We ran PBEsol+D3 on the (110) surface plane of MgAu₂Bi in #123 (12.1 Å thick layer) (remark: doubtful: it includes the strain energy of another functional's geometry) and found that its surface energy is 1.26 J/m².
We ran HSEsol on the (010) surface plane of CoIn₂ in #70 (4.7 Å thick layer) (remark: doubtful: it includes the strain energy of another functional's geometry) and found that its surface energy is 0.54 J/m².
When the (110) surface plane of Fe₅CoNi₄ in #123 (5.2 Å thick layer) is calculated with PBEsol, the surface energy is 2.78 J/m².
When the (112̄0) surface plane of Ti₃NbC₂N₂ in #160 (7.6 Å thick layer) is calculated with r²SCAN, the surface energy is 3.17 J/m².
When the (112̄0) surface plane of Pb₂CdSnTe₄ in #160 (8.9 Å thick layer) is calculated with HISS (remark: doubtful: it includes the strain energy of another functional's geometry), the surface energy is 0.16 J/m².
We ran HSE12 on the (010) surface of InTiF5 in Imm2 (13.4 Å film) (remark: doubtful: it includes the strain energy of another functional's geometry) and found that its surface energy is 0.08 J/m².
We ran PET-OMAD-S (machine-learned potential) on the (101̄0) surface plane of MgIn₂ in #189 (9.7 Å thick layer) and found that its surface energy is 0.55 J/m².
When the (010) surface plane of SrCa₅S₆ in #12 (6.0 Å thick layer) is calculated with rev-vdW-DF2 (remark: doubtful: it includes the strain energy of another functional's geometry), the surface energy is 1.20 J/m².